At the rev-vdW-DF2 level, the reaction Ru(PhEt)(chd)* → Ru(cyclo[C(CHCH3)CHCHCHCHCH])(chd)* + H* on Ru(10-11) (PhEt: ethylbenzene, chd: 1,3-cyclohexadiene) shows a C-H bond length in the transition state (breaking bond) of 1.45 Å, a ν‡ (magnitude of the imaginary frequency, fixed slab) of 726 cm⁻¹, a net Bader charge of the adsorbate at the transition state of -0.35 e and a zero-point vibrational energy correction to the forward reaction barrier of -0.18 eV.
According to HISS, a Ni-for-Al substitution in 2H-AlN (overall spin moment 2 μB when the defect charge is -1, 1 μB when it is -2) has an offset ΔQ of the potential energy curve minima for charge states -1 and -2 of 1.15 amu^½ Å and a largest single-atom relaxation between charge states -1 and -2 of 0.13 Å.